Within PBE+D3(BJ), VAsO5 (vanadyl arsenate) [P-1] (remark: doubtful) is found to have an average electron effective mass of 5.66 m₀.